Calculated properties

Task: estimate the HSE06 on r2SCAN+rVV10 geometries result for a 5-layer stack of MoS2 in AbA CaC BcB CbC BcB stacking (sites lettered from the bottom, anions in capitals) (remark: not checked against measurements).
Answer: change in average atomic-site electrostatic potential from layer 1 to layer 2 (numbered from the bottom up) 57.3 mV, change in average atomic-site electrostatic potential from layer 2 to layer 3 (numbered from the bottom up) 51.0 mV, change in average atomic-site electrostatic potential from layer 3 to layer 4 (numbered from the bottom up) -0.5 mV and change in average atomic-site electrostatic potential from layer 4 to layer 5 (numbered from the bottom up) -6.4 mV

Q: What does HSE06 on r2SCAN+rVV10 geometries give for a 5-layer stack of WS2 in AbA BcB CaC BcB CbC stacking (site order: bottom to top, uppercase = anion) (remark: not checked against measurements)?
A: The change in average atomic-site electrostatic potential from layer 1 to layer 2 (numbered from the bottom up) is -41.7 mV, the change in average atomic-site electrostatic potential from layer 2 to layer 3 (numbered from the bottom up) is -48.9 mV, the change in average atomic-site electrostatic potential from layer 3 to layer 4 (numbered from the bottom up) is 48.3 mV and the change in average atomic-site electrostatic potential from layer 4 to layer 5 (numbered from the bottom up) is -6.4 mV.